First-principles data

Fe₁₇Ni₁₂ in I4̄3m, No. 217 was studied in r²SCAN, where its atomic volume equals 11.5 Å³ per atom.
Within r2SCAN+rVV10, BeCu₂SiTe₄ in I4̄, No. 82 is found to have an atomic volume of 24.7 Å³ per atom.
Within r2SCAN+U, NiV2O6 in C2/m is found to have a theoretical bandgap of 2.63 eV.
Al₇O₄₈RuY₂₄ in Cm, No. 8 was studied in r²SCAN, where its G-modulus equals 69 GPa and its Young's modulus equals 179 GPa.
Within r2SCAN+rVV10, Bᵢ in Ir₂RbSb₂ in I4/mmm, No. 139 is found to have a relaxation volume of one B interstitial of 19.7 Å3 and a change in total magnetic moment of the cell on adding one B atom of 0.00 μB.
Within HSE06 with spin-orbit coupling where it matters, at 300 K, Ba₈O₂₄Sb₄Zr₃ in I4/mmm, No. 139 is found to have an electron density-of-states effective mass (HSE06) of 0.62 mₑ.
Within r²SCAN, AgAlZn₂ in Pmm2, No. 25 is found to have an atomic volume of 15.3 Å³ per atom.
Within r²SCAN, RuPS in P21/c is found to have a D_calc of 5.97 g/cm3, a decomposition energy (negative if stable) of -80 meV/atom and a crystal binding energy relative to isolated atoms of 4.99 eV atom⁻¹. As measured, it has a density of 6.04 g/cm³ (arsenopyrite type, 298 K, X-ray density).
Within r²SCAN, the HfIrZr(210) surface in Pnma, No. 62 is found to have a work function of 4.03 eV.
Within r2SCANh, Ba₇O₄₈RbTa₁₆ in P3̄1m, No. 162 is found to have a D_calc of 6.93 g/cm3 and a decomposition energy (negative if stable) of 44 meV/atom.
the Pt₃Si₂(110) surface in Cmcm, No. 63 was studied in r²SCAN, where its surface energy γ equals 1.22 J m-2.
Within r2SCAN+rVV10, NdTe₂Y in R3m, No. 160 is found to have a D_calc of 6.66 g/cm3, a decomposition energy (negative if stable) of -10 meV/atom and a Fermi-level density of states of 0.28 per eV per atom.
the Ca₂Pd₂Sb(130) surface in Fdd2, No. 43 was studied in r²SCAN, where its work function equals 3.41 eV.
Within r²SCAN, Ir₃Y₅ in P4/ncc, No. 130 is found to have a G-modulus of 30 GPa and a Young's modulus of 81 GPa.
GdLaO₂ in I4₁/amd, No. 141 was studied in r²SCAN, where its largest atom-resolved magnetic moment equals 6.94 μB, its J_s equals 0.00 T, its abs((N_↑ − N_↓)/(N_↑ + N_↓)) at E_F equals 0.00 % and its energy gain of the FM state over the most stable alternative spin configuration equals -30 meV per magnetic atom.
Ga₂GeSe in I4̄2d, No. 122 was studied in HSE06+D3, where its E_form equals -0.33 eV atom⁻¹.
MoPa₂ in I4/mmm, No. 139 was studied in RPBE, where its RPBE adsorption energy of H equals -0.64 eV, its RPBE adsorption energy of OH equals -1.369 eV and its DFT-RPBE adsorption energy of atomic hydrogen minus that of OH equals 0.73 eV.
Ge₂Sc₅Te₂ in Cmce, No. 64 was studied in r²SCAN (remark: the magnetic order is undecided), where its net spin moment equals 0.23 μB/atom.
Within the study of a defect (r2SCAN+rVV10, against HSE06's band edges), Cuᵢ in Ag₂SSnTe₂ in Cmc2₁, No. 36 is found to have a defect formation energy for a midgap Fermi level, minimized over the allowed atomic chemical potentials of 0.74 eV and an interstitial E_f at E_F = E_g/2 (elemental chemical potential) of 0.37 eV.
CoGeZr in Pnma, No. 62 was studied in r²SCAN, where its largest atom-resolved magnetic moment equals 1.18 μB, its J_s equals 0.00 T, its abs((N_↑ − N_↓)/(N_↑ + N_↓)) at E_F equals 0.00 % and its energy gain of the FM state over the most stable alternative spin configuration equals -10 meV per magnetic atom.
Within r2SCAN+rVV10, hcp Tc in P63/mmc is found to have a net spin moment of 0.00 μB/atom.
RhNb8Mo3O32 in P1 was studied in r²SCAN, where its E_form equals -2.41 eV atom⁻¹.
Within r2SCAN, against HSE06's band edges, Liᵢ in Lu₂O₅Ti in Cmcm, No. 63 is found to have a donor ionisation energy (E_C − E_D) of 0.94 eV and a distance of the deepest charge transition level from the closer band edge of 0.94 eV.
La3YO6 in R-3 was studied in HSE, where its static dielectric constant equals 15.5.
Within the study of a defect (r2SCAN, against HSE06's band edges), Naᵢ in orthorhombic CaGeO₃ perovskite is found to have a defect formation energy for a midgap Fermi level, minimized over the allowed atomic chemical potentials of 3.54 eV and an interstitial E_f at E_F = E_g/2 (elemental chemical potential) of 1.82 eV.
Within r²SCAN, the Al₁₃Ir₄(010) surface in C2/m, No. 12 is found to have a surface energy γ of 1.29 J m-2.
rhombohedral perovskite CuLaO₃ was studied in r2SCAN+U, where its largest atom-resolved magnetic moment equals 0.79 μB, its J_s equals 0.00 T and its energy gain of the FM state over the most stable alternative spin configuration equals -184 meV per magnetic atom.
the Al₆PdSr(001) surface in P4/mmm, No. 123 was studied in r²SCAN, where its surface energy γ equals 1.17 J m-2.
Within r²SCAN, La6HfO12 in R-3 is found to have a D_calc of 6.45 g/cm3, a decomposition energy (negative if stable) of 96 meV/atom, a crystal binding energy relative to isolated atoms of 6.83 eV atom⁻¹ and a Fermi-level density of states of 0.47 per eV per atom.
CdMgS₄Zn₂ in I4̄2m, No. 121 was studied in G0W0 from r2SCAN (with r2SCAN's spin-orbit coupling added), where its theoretical lowest direct G₀W₀ quasiparticle gap including SOC equals 3.70 eV and its theoretical offset of the smallest direct gap above the band gap in G0W0 with SOC equals 0.00 eV.
Within BEEF-vdW, on RPBE's structures, the hexagonal B₂Ti(0001) surface (slab: large) is found to have a CO adsorption energy (BEEF-vdW) of -3.03 eV.
the Rh₃Sb₂Sr(100) surface in C2/m, No. 12 was studied in r²SCAN, where its surface energy γ equals 1.04 J m-2.